DFT-PBEsol gives GeSeTe [#24] (remark: doubtful: it relaxed to a cell whose proportions differ from the given one's by over 8%) a volume per atom of 29.8 Å³/atom. MACE-MPA-0 (machine-learned potential) predicts that Al5P2As2Sb [C2] has a volume per atom of 23.2 Å³/atom. GFN1-xTB (tight binding) gives Bi$_{3}$SbSeTe$_{5}$ [#160] a volume per atom of 29.5 Å³/atom. HSE06+D3 predicts that Ga$_{5}$Al$_{3}$Se$_{5}$S$_{3}$ [#156] (-0.75% uniaxial strain along [1-100]) has a volume per atom of 23.9 Å³/atom. DFT-PBEsol predicts that GePb$_{3}$ [#59] has a volume per atom of 36.2 Å³/atom. PET-OMat-S (machine-learned potential) gives NaAuTe$_{2}$ [#12] (+1% biaxial strain in the (001) plane) a volume per atom of 33.3 Å³/atom. r²SCAN+D3(BJ) predicts that α-nitrogen [#205] (at 1.5 GPa) (remark: doubtful: the pseudopotential, basis or grid may have caused an error) has a volume per atom of 16.5 Å³/atom. PET-OMat-S (machine-learned potential) gives LaAu$_{2}$PdGa$_{2}$ [#164] a volume per atom of 20.2 Å³/atom.